Simulation summary

Task: estimate the HSE06 at r2SCAN's lattice result for a complex of arsenic replacing silicon and fluorine replacing carbon in 4H-silicon carbide (4H polytype, charge 0, C1 symmetry, atom: the defect's F, with 2 Si as neighbours).
Answer: largest wavenumber from the one-atom partial Hessian (rest of the lattice frozen) 649 cm-1